DFT results

Task: estimate the r2SCAN+rVV10 result for the reaction O-H* + Hf(NMe2)4 → O-Hf(NMe2)3* + HNMe2 (Hf(NMe2)4 = tetrakis(dimethylamido)hafnium) at a full inhibitor layer of acetic acid (bound by AcOH + OH* → C2H3O2* + H2O; 3.9 per nm²), less one molecule per cell, on a-Ta2O5 with a surface OH coverage of 4.7 per nm² (slab cell with a surface area of 1.27 nm²) (remark: not checked against measurements; from a constrained structure, not a true saddle; one patch of a glass that a learned potential made; the slab has a lower form).
Answer: transition-state energy relative to the separated reactants -1.65 eV

Task: estimate the r2SCAN on r2SCAN+rVV10 geometries result for the reaction Si-O + H2O → Si-OH + H-O of one molecule with one Si-O bond in compacted amorphous SiO2 (at a typical Si–O–Si linkage of 143°, breaking bond 1.61 Å, target Si bonded to 4 O, leaving O to 2 Si) (remark: barely checked against measurements; the glass is a bond-switching model; probably about 0.2 eV too low, to judge by coupled cluster on molecules).
Answer: relative TS energy ΔETS (w.r.t. the gas-phase reactant and guest-free glass) 1.82 eV